Computed values

r2SCAN+rVV10 run on bare RuAl(110), Pt atom (in C8H12Pt; bonded to 3 C, and to Al and 2 Ru of the surface) of reacted Pt(MeCp)Me3 (split into C8H12Pt (on Al and Ru), CH3 (on Al and Ru) and H (on Ru)), coverage 1.00 per nm² (remark: other products may be lower) finished: min. Pt-C bond distance = 1.98 Å, d_max(Pt–C) = 2.13 Å, adsorbate–substrate bond distance d(Pt–Al) = 2.51 Å, distance from Pt to the nearest surface Ru atom = 2.68 Å, longest Pt–Ru bond length to the surface = 2.74 Å, z coordinate relative to the highest non-hydrogen atom of the slab without adsorbate = 2.2 Å
r2SCAN+rVV10 run on bare C54-TiSi2(001), Pt atom (in C3H9Pt; bonded to 3 C, and to 2 Si and Ti of the surface) of reacted Pt(MeCp)Me3 (split into C3H9Pt (on Si and Ti) and C6H7 (on Ti)), coverage 0.64 per nm² (remark: the thin slab distorts; the surface is metastable, as it has a lower form; other products may be lower) finished: min. Pt-C bond distance = 2.13 Å, d_max(Pt–C) = 2.15 Å, distance from Pt to the nearest surface Si atom = 2.35 Å, longest Pt–Si bond length to the surface = 2.47 Å, adsorbate–substrate bond distance d(Pt–Ti) = 2.94 Å, z coordinate relative to the highest non-hydrogen atom of the slab without adsorbate = 1.8 Å